Calculated properties

Q: What does HSE06-D3(BJ)//r2SCAN+rVV10 with a ωB97M-V cluster correction give for the reaction N-SiF3* + NH3 → N-SiF2(NH2)* + HF (co-reactant's ligand exchange; following N-H* + SiF4 → N-SiF3* + HF; the grafted Si is bonded to one NH of the surface) on NH$_2$/NH-terminated β-Si$_3$N$_4$(0001) (6.0 and 6.0 nm⁻², respectively) (computational cell spanning 1.50 nm^2) (remark: not checked against measurements)?
A: The E$_{ads}$ before reaction (negative = bound) is -0.51 eV, the reaction energy after byproduct desorption, relative to the separated reactants is 0.85 eV, the pre-desorption reaction energy E$_{rxn}$ (vs. separated reactants) is 0.16 eV and the energy of desorption of the volatile reaction product is 0.69 eV.

Q: What does rev-vdW-DF2 give for an ordered monolayer of the thiol C10H5F17S (R-SH → RS* + ½ H2, R = 1H,1H,2H,2H-perfluorodecyl) on bare Cu(110) surface (molecules packed at 3.72 per nm², 2 to a cell) (remark: without the metal adatoms that real thiolates bind)?
A: The number of gauche defects in the chains is 0 per cell, the mean number of adsorbate–substrate bonds is 3.5 per molecule and the average length of the bonds between the molecule's sulfur and surface copper is 2.41 Å.

Q: What does CCSD(T)//ωB97X-D3(BJ) give for gaseous SbMe2(NHtBu) (name: (tert-butylamido)dimethylantimony) (remark: not checked against measurements; the ion is at best metastable)?
A: The EA (adiabatic) is -0.63 eV and the vertical photodetachment energy of the anion is 0.75 eV.

Task: estimate the PBEsol (partly with r2SCAN force constants) + T-matrix and Boltzmann transport result for Cr on Ga's site in β-Ga2O3 (C2/m) (octahedral Ga site, charge +1, 2 unpaired electrons, no free-carrier scattering, 1e20 defects/cm³, axes b < c < a) (remark: the same calculation in r2SCAN missed its lab check on dopants that give free carriers; the defect's scattering is probably a little low; leaves out scattering by the defect's spin or reorientation; the change in the bonds probably reaches beyond the atoms calculated; sensitive to a small gap between the defect's levels).
Answer: lattice contribution to the thermal conductivity parallel to a at 300 K 11.6 W/(m K), lattice thermal conductivity along the b axis at 300 K 18.9 W/(m K) and lattice contribution to the thermal conductivity normal to both the a and b axes at 300 K 15.3 W/(m K)

Task: estimate the PBEsol on HSE06 geometries result for the N$_{O}$ defect in bixbyite In$_2$O$_3$ (Ia-3, No. 206) (charge +2, spin 1/2, about C1 symmetry, nucleus: In with 5 O at 2.14 to 2.19 Å and 1 N at 2.29 Å, 2.29 Å from the atom with the most spin).
Answer: ¹¹⁵In nuclear quadrupole coupling constant 121 MHz and Voronoi spin population of the atom -0.001 electrons

Q: What does HSE06 give for Ca on Si's site in 4H-SiC (P63mc) (4H polytype, charge 0, spin 1, on the quasi-cubic site of Si, about Cs symmetry, nucleus: C with 4 Si at 1.87 to 1.90 Å, 2.78 Å from the atom with the most spin, mean of 2 alike)?
A: The A(¹³C) principal value (smallest in magnitude) is 6.28 MHz, the principal ¹³C hyperfine coupling constant of intermediate magnitude is 6.39 MHz, the largest-magnitude principal value of the ¹³C hyperfine tensor is 15.0 MHz and the core-polarization contribution to the ¹³C isotropic hyperfine coupling constant is -2.92 MHz.

Task: estimate the HSE06 ΔSCF on r2SCAN geometries result for a Ga atom (neighbours O at 1.89, 1.91, 1.94 and 2.01 Å; H at 1.64 Å; nearest metal Zn at 2.91 Å; 1.64 Å from the defect) at an O vacancy holding one H (charge -1; as H on metal; the missing O was bonded to 3 Ga; nearest metals Ga at 1.5 Å, Ga at 2.0 Å, Zn at 2.7 Å, Ga at 2.8 Å and Zn at 3.4 Å) in amorphous Ga-Zn oxide (Ga:Zn = 2:1) (remark: not checked against measurements; a learned potential made the glass; metals trap two of the electrons; without the cell's charged background, about 0.2 eV higher per unit of positive charge).
Answer: Ga 2p core-level shift (CLS) from the mean Ga binding energy in the pristine film -0.34 eV

Task: estimate the RPBE//rev-vdW-DF2 result for Al(N(CH3)2)3 adsorbed on Al/Ni-terminated NiAl(110) precovered with 3.0 (Cp) per nm² (periodic surface cell of 1.64 square nanometres) (remark: the same calculation in rev-vdW-DF2 missed its lab check on clean surfaces; it binds differently on the clean surface).
Answer: coverage-induced change in adsorption energy from the clean surface (positive if weaker) 1.27 eV

Task: estimate the ωB97M-V without VV10//ωB97X-D3(BJ) result for gaseous Hf(CF3)(NMe2)3 (name: tris(dimethylamido)(trifluoromethyl)hafnium).
Answer: electric dipole moment 4.69 D

Task: estimate the HSE06 result for the (H$_{i}$ + Ga$_{Al}$) complex in α-Al$_2$O$_3$ (R-3c, No. 167) (most stable geometry for each charge state) (remark: not checked against measurements).
Answer: V$_{rel}$ (q = +1, E$_F$ = VBM) 5.9 Å^3, relaxation volume ΔV$_{rel}$ of the +1 charge state, Fermi energy at the conduction band edge 14.1 Å^3, ∂E^f/∂ε$_{biax}$, (001) plane, tensile ε > 0, q = +1, E$_F$ = VBM -55 meV/%, dE_f/dε for uniaxial stress ∥ [100] (ε > 0 in tension, q = +1, E$_F$ = E$_{VBM}$, min. over orientations) -53 meV/% and upper limit over orientations of the formation energy vs. tensile strain slope, uniaxial stress along [100], charge +1, Fermi energy at the valence band edge 5 meV/%

Task: estimate the DD-PBE0 on HSE06 geometries result for the (Sc$_{Hf}$ + Mg$_{Hf}$) complex in m-HfO$_2$ (charge 0, spin 1/2, about C1 symmetry, nucleus: O with 1 O at 1.33 Å, 1 Mg at 2.28 Å and 1 Hf at 2.31 Å, 1.33 Å from the atom with the most spin) (remark: the sign means little, as η is near 1).
Answer: ¹⁷O quadrupolar coupling constant C$_Q$ 15.2 MHz

Task: estimate the r2SCAN+rVV10 result for the reaction Sr-O + HCl → Sr-Cl + H-O of one molecule with one Sr-O bond in amorphous SrTiO3 (at one 2.59 Å bond picked as typical, with the attacked Sr bonded to 7 O, and the leaving O to 1 Ti and 3 Sr at angles of 89°, 97° and 110° to the bond, before the molecule comes) (remark: a learned potential made the glass).
Answer: atoms-in-molecules (AIM) charge on the Sr undergoing attack 1.63 e and Bader charge on the leaving O atom -1.30 e

Task: estimate the r2SCAN molecular dynamics result for the recoil ejection of MgF3 from the surface of fluorinated MgO(111), with 13.1 bridging F per nm² (E$_{kick}$ = 19.11 eV away from the surface along its normal, on MgF$_3$ as a whole incl. bridging ligands, single run, 3 Mg-O and 6 F-Mg anchoring bonds, Mg 0.96 Å below the topmost atom, 0.91 nm² cell, 0 K).
Answer: MgF$_3$ displacement along the outward normal at t = 74.6 fs 3.53 Å

Q: What does CCSD(T)//ωB97X-D3(BJ) give for the gas-phase ion-pair formation e⁻ + Ag(Me-amd) → Ag⁺ + Me-amd⁻ + e⁻ (Me-amd: N,N'-dimethylacetamidinato) (remark: not checked against measurements)?
A: The thermochemical threshold at 0 K is 7.83 eV.

Task: estimate the r2SCAN+rVV10 on rev-vdW-DF2 geometries result for an ordered monolayer of the thiol C18H38S (R-SH → RS* + ½ H2, R = octadecyl) on bare Ti(0001) surface (molecules packed at 4.49 per nm², 1 to a cell) (remark: this kind of calculation missed its lab check; r2SCAN+rVV10's magnetism here may be an artefact; such changes were mostly too negative; without spin, though the layer may be magnetic).
Answer: overlayer-induced change in work function ΔW -2.18 eV

Q: What does PW6B95-D3(BJ)//ωB97X-D3(BJ) give for the gas-phase conversion of HfF$_4$ to Hf(OOH)F$_3$ via protonolysis by H$_2$O$_2$ with release of HF (remark: the same calculation in ωB97M-V missed its lab check on transition metals' reaction enthalpies)?
A: The ΔH$_{rxn}$ at 298 K is 28.6 kJ mol⁻¹.

Task: estimate the r2SCAN result for Al on Ti's site next to Mg on Ti's site in rutile TiO2 (P42/mnm) (charge -3) (remark: such values missed their lab check).
Answer: initial-state O 1s BE shift vs. the perfect crystal (avg. of 2 atoms, 1.3 Å from defect center) -0.63 eV, initial-state O 1s BE shift vs. the perfect crystal (avg. of 2 atoms, 2.4 Å from defect center) -0.11 eV, initial-state O 1s BE shift vs. the perfect crystal (avg. of 2 atoms, 2.5 Å from defect center) -0.15 eV, initial-state O 1s BE shift vs. the perfect crystal (avg. of 2 atoms, 3.2 Å from defect center) -0.24 eV and initial-state O 1s BE shift vs. the perfect crystal (avg. of 2 atoms, 3.3 Å from defect center) -0.32 eV

Task: estimate the HSE06 on r2SCAN geometries result for a Ga atom (bonded to 4 O at 1.83 to 1.85 Å) (the lower in coupling of 2 such) in amorphous Ga-Zn oxide (Ga:Zn = 5:1) (defect-free, quenched sample 6) (remark: such values missed their lab check; a learned potential made the glass; the sign means little, as η is near 1).
Answer: C_Q (e²qQ/h) of ⁷¹Ga -13.4 MHz

Q: What does rev-vdW-DF2 give for the reaction BF* + H* → HF* + B* on Pt(111) (remark: not checked against measurements)?
A: The ΔE$_r$ (each adsorbed species calculated separately) is 2.22 eV.

Task: estimate the harmonic transition-state theory on r2SCAN+rVV10//rev-vdW-DF2 result for loss of one Cl from adsorbed Mo((CH$_3$)$_3$CN)2Cl$_2$ to give adsorbed Mo((CH$_3$)$_3$CN)2Cl and an adsorbed Cl atom on Mo(110) carrying 14.3 Zn per nm² (periodic surface cell of 1.75 square nanometres) (remark: the same calculation in rev-vdW-DF2 missed its lab check on clean surfaces' barriers; may be too fast, as any rise to the separated fragments isn't counted).
Answer: log10 of the reaction probability per gas-surface collision at 300 °C 0.0

Q: What does HSE06-D3(BJ)//r2SCAN+rVV10 give for the etch step (*Ge)2(*GeCl)SiCl + Cl2(g) → (*Ge)(*GeCl)SiCl2 + *GeCl (Cl2 breaking the Si-Ge back bond; Ge in place of three of the site's Si neighbours) on Si(100)-(2×1), with one Cl on each dimer atom (1.18 nm² cell) (remark: its k-points omit Γ, so the gap may be too wide)?
A: The calculated E$_g$ of the thin slab before reaction, surface states included is 1.95 eV, the highest occupied level of the slab relative to the vacuum level before reaction is -6.55 eV, the lowest unoccupied level of the slab relative to the vacuum level before reaction is -4.60 eV, the calculated electronic band gap of the thin slab model at the end of the step, including surface states, with any evolved gas removed is 2.03 eV, the position of the slab's highest occupied electronic level after the step and loss of any gaseous product (vacuum level set to zero) is -6.59 eV and the vacuum-referenced energy of the slab's lowest unoccupied state after reaction and desorption of any volatile product is -4.56 eV.

Q: What does BEEF-vdW on rev-vdW-DF2 geometries give for an ordered monolayer of the carboxylic acid C12H22O2 (R-COOH → RCOO* + ½ H2, R = undec-10-enyl) on bare Co(0001) surface (molecules packed at 3.81 per nm², 1 to a cell) (remark: not checked against measurements)?
A: The grafting energy per molecule from the vapour onto the ungrafted surface (favourable when negative) is -1.52 eV and the work function Φ of the uncoated substrate is 5.14 eV.

Task: estimate the r2SCAN result for interstitial N at the coincidence interface of Si-terminated NiSi2(111) with O-terminated α-quartz SiO2(0001) (Γ = 1/0.88 atoms/nm², 7:4 interface supercell, twisted by 19.1°, SiO$_2$ lattice strained 2.4% and 2.4%) (remark: not checked against measurements; an idealized interface, with no sites tried inside the SiO2; the partner has distorted).
Answer: segregation energy at the most stable site, relative to an interstitial site in bulk NiSi$_2$ (negative = favourable) -2.70 eV

Task: estimate the r2SCAN result for hexagonal titanium silicide TiSi$_2$ (P6$_2$22, No. 180) (C40 phase, pure shear stress on the (11-21) plane in the [-12-1-3] direction).
Answer: ΔV/V$_0$ at shear strain γ = 21% 2.3 %, ΔV/V$_0$ at shear strain γ = 24.5% 3.4 %, ΔV/V$_0$ at shear strain γ = 26.2% 4.1 % and ΔV/V$_0$ at shear strain γ = 28% 6.0 %

Task: estimate the HSE06 on r2SCAN geometries result for an In atom (bonded to 5 O at 2.06 to 2.19 Å) in amorphous In-Ga-Zn oxide (In:Ga:Zn = 5:1:6) (defect-free, quenched sample 5) (remark: such values missed their lab check, which had only other elements; a learned potential made the glass).
Answer: C_Q(¹¹⁵In) 297 MHz

Task: estimate the r2SCAN+rVV10//rev-vdW-DF2 result for solid Al3(C6H18PSi2)3H6 (C6H18PSi2 has SMILES C[Si](C)(C)[P-][Si](C)(C)C) (molecular crystal, space group P63) (remark: the same calculation in rev-vdW-DF2 missed its lab check on differences between like compounds; melting and decomposition are ignored).
Answer: log10 of the vapor pressure in Pa at 25 °C -8.9, log10 of the vapor pressure in Pa at 200 °C 1.3, log10 of the vapor pressure in Pa at 250 °C 3.0, log10 of the vapor pressure in Pa at 300 °C 4.3 and T$_{sub}$(P$_{vap}$ = 1 Torr) 496 K

Task: estimate the DD-PBE0 on HSE06 geometries result for K on Zn's site in wurtzite ZnO (charge 0, spin 1/2, about Cs symmetry).
Answer: total spin population on the K atoms 0.02 electrons, total spin population on the O atoms 0.97 electrons and total spin population on the Zn atoms 0.01 electrons

Q: What does r2SCAN+rVV10 give for the band of the bend of OH bonded to Si (mixed with the Si-O stretch of O bonded to Hf and Si; one mode per cell) at the reacting site after the step O-Hf(OMe)3* → O-HfH(OMe)2* + H2C=O (earlier: Hf(OMe)4 monomer binds at O-H and loses OMe as MeOH) on α-cristobalite SiO$_2$(101) surface with 4.9 single silanol groups per nm² (slab model with a cell area of 1.6 nm²) (remark: the product may have lower forms)?
A: The contrib. of named motion to band is 23 %.

Q: What does HSE06 on r2SCAN+rVV10 geometries give for wurtzite-structure AlN containing 8.33 at.% zinc and 8.33 at.% germanium relative to total cations (unstressed, one Al$_{40}$Zn$_4$Ge$_4$N$_{48}$ SQS, uniform polarity inversion across the flat-layer hexagonal state) (remark: not checked against measurements)?
A: The polarization switching barrier is 267.3 meV per formula unit.

Task: estimate the r2SCAN ΔSCF on r2SCAN+rVV10 geometries result for a C atom (in C5H2F5O2; bonded to 3 F and C) of reacted hexafluoroacetylacetone (enol) (split into C5H2F5O2 (on Al and N) and F (on Al)) on AlN(10-10) (clean surface) (surface concentration Γ = 1.08 nm⁻²) (remark: not checked against measurements; other products may be lower).
Answer: initial-state part of the C 1s shift (relative to C bonded to 3 F and C in gaseous Hhfac, 1.34, 1.34, 1.34 and 1.52 Å from its heavy neighbours) -0.02 eV

Task: estimate the PBEsol with a finer k-mesh on r2SCAN+rVV10 geometries result for an orthorhombic (Pca2_1) Hf$_{0.5}$Zr$_{0.5}$O$_2$(001) ferroelectric capacitor with Ti-terminated TiN(111) electrodes at zero bias (8 cation planes thick, ordered alloy, rock-salt TiN strained to fit the film, abrupt single-domain model, polarization counted from cubic fluorite, with 1/2 O removed and 1/2 F added for each outermost cation at its top interface, polarized toward the top interface) (remark: not checked against measurements; the reference film became distorted at an interface; includes any change in the interface's reconstruction).
Answer: energy change from the stoichiometric interface (relative to O2 and F2 at 0 K, uncorrected) 0.76 eV per O replaced

Q: What does r2SCAN+rVV10 give for MoO$_2$Cl$_2$ on an unpassivated rutile GeO$_2$(110) surface (associative (non-dissociative) adsorption at 0.93 nm⁻²)?
A: The shortest bond from adsorbate Mo to surface O is 2.08 Å, the shortest bond from adsorbate O to surface Ge is 1.86 Å, the largest change in Mo-O bond length on adsorption is 0.149 Å and the largest change in Mo-Cl bond length on adsorption is 0.062 Å.